Computed values

Cs2PbHfSe4 in P2/m | HSE06 | volume 32 A^3/atom
Y3SiN in Cmcm, under biaxial strain of +1% in the (001) plane | PET-OMat-S (machine-learned potential) | volume 21 A^3/atom
Ta3Ir2PdGaAlIn in Pm, -1.5% uniaxial strain along [001] | r2SCAN | volume 16 A^3/atom
TiMo2S8 in P-3m1, at 1 GPa | HSE06+D3(BJ) | volume 21 A^3/atom
Mg2Hg3Zn2Te7 in R3m | SevenNet-0 (machine-learned potential) | volume 34 A^3/atom
YAgSSe in P2_1, at p = 4 GPa | HSE06 | volume 22 A^3/atom
Rh4NiAgZn6 in I4/mmm | PBEsol | volume 13 A^3/atom
Bi2Sb4SeTe8 in Cm, under biaxial strain of +3.6% in the (001) plane | HSE06+D3 | volume 33 A^3/atom